Y6Fe3Ni [Cm]; r²SCAN; bulk modulus 53 GPa
FeRh11Bi36 [P-3, trigonal]; r²SCAN+rVV10; bulk modulus 80 GPa
NaSrAuHgAs2 [P3m1, trigonal]; r²SCAN+rVV10; bulk modulus 51 GPa
Mg9Mn6V5O20 [I-4m2, tetragonal]; r²SCAN+U; bulk modulus 170 GPa
Mn2Ga3 [P4/mmm, tetragonal]; r²SCAN; bulk modulus 80 GPa
Fe3CoNi4B4 [Aem2, orthorhombic]; r²SCAN; bulk modulus 254 GPa
Ta5Ga2P [I4/mcm, tetragonal]; r²SCAN; bulk modulus 206 GPa
Cu2MgO4 [Imma, orthorhombic]; r²SCAN+U; bulk modulus 143 GPa
Ni2Co3V3B9N9Cl16 [P3m1, trigonal]; r²SCAN+rVV10; bulk modulus 54 GPa
CrB-type ScSi [Cmcm]; r²SCAN; bulk modulus 107 GPa
MgFe2Ni3Sb3 [I-4m2, tetragonal]; r²SCAN; bulk modulus 113 GPa
Cr2Co4P3 [Pnma, orthorhombic]; r²SCAN; bulk modulus 188 GPa